formula, case, theory, remark, quadrupole coupling C_Q of ⁷¹Ga [MHz]
amorphous phase of In-Ga-Zn-O with 2:1:2 cation stoichiometry, "Ga atom (bonded to 4 O; 2.34 Å from the defect) at an O vacancy (charge +2; the missing O was bonded to 2 Ga and 1 Zn; nearest metals Zn at 2.1 Å, Ga at 2.3 Å, Ga at 2.8 Å, Zn at 3.1 Å and In at 3.1 Å)", HSE06 on r2SCAN geometries, such values missed their lab check; a learned potential made the glass, 21.9